Simulation summary

* hydroxylated monoclinic ZrO2(-111), with 4.5 bridging OH per nm², surface Zr atom (bonded to 6 O, and to F of the adsorbate; 1.6 Å below the adsorbate-free surface's top heavy atom) beside intact adsorbed SF6, coverage 0.75 per nm²: r2SCAN ΔSCF on r2SCAN+rVV10 geometries (remark: its lab check passed, but had no case like this; its calibration, in a metal, may not carry over; less sure for a transition metal in a compound) Zr 3d5/2 BE (vs. E_vac of the adsorbate-free surface, one-point calibration to experiment) 185.90 eV